Simulation summary

## a-InGaZnO4 (cooling rate 3 K/ps), In atom (bonded to 5 O; 2.83 Å from the defect) at an O vacancy with one H 3.4 Å away (charge -1; as H on metal; the missing O was bonded to 2 Ga and 2 Zn; the metals nearest to the vacant site are Zn at 1.3 Å, Zn at 1.6 Å, Ga at 2.3 Å, In at 2.8 Å and Ga at 3.2 Å)
r2SCAN results
remark: not checked against measurements; a learned potential made the glass; it may ionize in a larger cell; metals trap two of the electrons, and in HSE06 such forms are almost never as stable as charge +1; without the cell's charged background, about 0.2 eV higher per unit of positive charge; with the core hole its sign may differ
initial-state In 1s core-level binding energy shift relative to the In average in the defect-free film: 0.10 eV
initial-state In 1s core-level binding energy shift relative to the same atom in the defect-free structure: 0.07 eV

## non-crystalline In-Zn oxide of metal composition In:Zn = 2:1, In atom (bonded to 6 O; 3.71 Å from the defect) at an O vacancy holding one H (charge +1; as H on metal; the missing O was bonded to 3 In; nearest metals In at 2.0 Å, In at 2.3 Å, In at 2.4 Å, In at 3.1 Å and In at 3.2 Å)
r2SCAN results
remark: not checked against measurements; a learned potential made the glass; the structure isn't a minimum in HSE06; without the cell's charged background, about 0.2 eV higher per unit of positive charge; with the core hole its sign may differ
initial-state In 1s core-level binding energy shift relative to the In average in the defect-free film: -0.25 eV
initial-state In 1s core-level binding energy shift relative to the same atom in the defect-free structure: -0.03 eV

## amorphous In-Ga-Zn oxide (In:Ga:Zn = 4:1:1), In atom (bonded to 6 O; 2.99 Å from the defect) at interstitial H (charge +1; as a hydroxyl; nearest metals In at 2.7 Å, Zn at 2.7 Å, Zn at 2.8 Å, In at 2.8 Å and In at 2.9 Å)
r2SCAN results
remark: not checked against measurements; a learned potential made the glass; without the cell's charged background, about 0.2 eV higher per unit of positive charge; with the core hole its sign may differ
initial-state In 1s core-level binding energy shift relative to the In average in the defect-free film: 0.49 eV
initial-state In 1s core-level binding energy shift relative to the same atom in the defect-free structure: 0.15 eV

## non-crystalline In-Zn oxide of metal composition In:Zn = 5:1, In atom (bonded to 5 O; 3.64 Å from the defect) at an O vacancy holding one H (charge +1; as H on metal; the missing O was bonded to 3 In; nearest metals In at 1.9 Å, In at 2.0 Å, In at 2.1 Å, In at 3.6 Å and In at 3.7 Å)
r2SCAN results
remark: not checked against measurements; a learned potential made the glass; without the cell's charged background, about 0.2 eV higher per unit of positive charge; with the core hole its sign may differ
initial-state In 1s core-level binding energy shift relative to the In average in the defect-free film: 0.17 eV
initial-state In 1s core-level binding energy shift relative to the same atom in the defect-free structure: 0.06 eV

## non-crystalline In-Ga oxide of metal composition In:Ga = 1:5, In atom (bonded to 6 O; 3.42 Å from the defect) (the lower in shift of 2 such) at interstitial H (charge -1; as H on metal; nearest metals Ga at 1.6 Å, Ga at 2.9 Å, In at 3.4 Å, In at 3.4 Å and Ga at 3.5 Å)
r2SCAN results
remark: not checked against measurements; a learned potential made the glass; usually not the lowest form at this charge; without the cell's charged background, about 0.2 eV higher per unit of positive charge; with the core hole its sign may differ
initial-state In 1s core-level binding energy shift relative to the In average in the defect-free film: -0.16 eV
initial-state In 1s core-level binding energy shift relative to the same atom in the defect-free structure: 0.05 eV

## am-In2O3, In atom (bonded to 5 O; to 6 O without the defect; 2.14 Å from the defect) at an O vacancy (charge +2; the missing O was bonded to 4 In; nearest metals In at 2.1 Å, In at 2.1 Å, In at 2.6 Å, In at 3.0 Å and In at 3.5 Å)
r2SCAN results
remark: not checked against measurements; a learned potential made the glass; without the cell's charged background, about 0.2 eV higher per unit of positive charge; with the core hole its sign may differ
initial-state In 1s core-level binding energy shift relative to the In average in the defect-free film: 0.45 eV
initial-state In 1s core-level binding energy shift relative to the same atom in the defect-free structure: 0.16 eV

## amorphous In-Ga-Zn oxide (In:Ga:Zn = 5:1:3), In atom (bonded to 6 O; 3.21 Å from the defect) at an O vacancy holding one H (charge -1; as H on metal; the missing O was bonded to 3 In and 1 Zn; nearest metals In at 1.6 Å, In at 2.0 Å, Zn at 2.1 Å, In at 2.7 Å and In at 3.4 Å)
r2SCAN results
remark: not checked against measurements; a learned potential made the glass; it may ionize in a larger cell; metals trap two of the electrons, and in HSE06 such forms are almost never as stable as charge +1; without the cell's charged background, about 0.2 eV higher per unit of positive charge; with the core hole its sign may differ
initial-state In 1s core-level binding energy shift relative to the In average in the defect-free film: 0.00 eV
initial-state In 1s core-level binding energy shift relative to the same atom in the defect-free structure: 0.04 eV

## non-crystalline In-Ga oxide of metal composition In:Ga = 1:1, In atom (bonded to 6 O; 3.44 Å from the defect) at an O vacancy holding one H (charge +1; as H on metal; the missing O was bonded to 2 In and 2 Ga; nearest metals Ga at 1.6 Å, In at 2.2 Å, In at 2.3 Å, Ga at 2.6 Å and Ga at 3.6 Å)
r2SCAN results
remark: not checked against measurements; a learned potential made the glass; without the cell's charged background, about 0.2 eV higher per unit of positive charge; with the core hole its sign may differ
initial-state In 1s core-level binding energy shift relative to the In average in the defect-free film: 0.27 eV
initial-state In 1s core-level binding energy shift relative to the same atom in the defect-free structure: -0.04 eV

## non-crystalline In-Ga oxide of metal composition In:Ga = 2:1, In atom (bonded to 6 O; 3.21 Å from the defect) at an O vacancy holding one H (charge -1; as H on metal; the missing O was bonded to 1 In and 2 Ga; nearest metals Ga at 1.7 Å, Ga at 1.9 Å, In at 1.9 Å, In at 3.2 Å and In at 3.3 Å)
r2SCAN results
remark: not checked against measurements; a learned potential made the glass; it may ionize in a larger cell; metals trap two of the electrons, and in HSE06 such forms are almost never as stable as charge +1; without the cell's charged background, about 0.2 eV higher per unit of positive charge; with the core hole its sign may differ
initial-state In 1s core-level binding energy shift relative to the In average in the defect-free film: 0.11 eV
initial-state In 1s core-level binding energy shift relative to the same atom in the defect-free structure: -0.16 eV

## amorphous In-Ga-Zn oxide (In:Ga:Zn = 2:3:1), In atom (with a share of the trapped electrons; neighbours O at 2.13, 2.13, 2.18 and 2.54 Å; nearest metal Ga at 2.62 Å; 1.84 Å from the defect) at an O vacancy holding one H (charge -1; as H on metal; the missing O was bonded to 1 In and 2 Ga; nearest metals Ga at 1.7 Å, In at 1.8 Å, Ga at 2.1 Å, Ga at 3.0 Å and Ga at 3.5 Å)
r2SCAN results
remark: not checked against measurements; a learned potential made the glass; the structure isn't a minimum in HSE06; metals trap two of the electrons, and in HSE06 such forms are almost never as stable as charge +1; includes a lasting rearrangement of the glass; without the cell's charged background, about 0.2 eV higher per unit of positive charge; with the core hole its sign may differ
initial-state In 1s core-level binding energy shift relative to the In average in the defect-free film: 0.06 eV
initial-state In 1s core-level binding energy shift relative to the same atom in the defect-free structure: 0.14 eV

## amorphous In-Zn oxide (In:Zn = 1:1), In atom (bonded to 5 O; 3.61 Å from the defect) at interstitial H (charge -1; as H on metal; nearest metals Zn at 1.6 Å, Zn at 1.6 Å, In at 2.9 Å, In at 2.9 Å and In at 3.2 Å)
r2SCAN results
remark: not checked against measurements; a learned potential made the glass; usually not the lowest form at this charge; includes a lasting rearrangement of the glass; without the cell's charged background, about 0.2 eV higher per unit of positive charge; with the core hole its sign may differ
initial-state In 1s core-level binding energy shift relative to the In average in the defect-free film: 0.36 eV
initial-state In 1s core-level binding energy shift relative to the same atom in the defect-free structure: -0.08 eV

## amorphous 3:1:1 indium-gallium-zinc oxide, In atom (bonded to 5 O; 3.57 Å from the defect) at an O vacancy (charge 0; the missing O was bonded to 3 In; nearest metals In at 1.7 Å, In at 1.9 Å, In at 2.0 Å, In at 3.6 Å and Zn at 3.7 Å)
r2SCAN results
remark: not checked against measurements; a learned potential made the glass; with the core hole its sign may differ
initial-state In 1s core-level binding energy shift relative to the In average in the defect-free film: -0.12 eV
initial-state In 1s core-level binding energy shift relative to the same atom in the defect-free structure: -0.04 eV